First-principles data

Calculations on Pt₂Cu₃Au₃ (space group #6) (Pm-type order, 43% pairs of dissimilar atoms) with SevenNet-0 (machine-learned potential) yield a GH of 25.69 GPa, a VRH-averaged elastic modulus E of 72.88 GPa, an energy measured from that of the P2/m ordering with an unlike-pair fraction of 67% of 78.65 meV per atom, a Poisson's ratio (Voigt–Reuss–Hill average) of 0.419, a longitudinal wave velocity of the polycrystalline aggregate of 3.417 km/s and a S-wave velocity of the polycrystalline material of 1.279 km/s.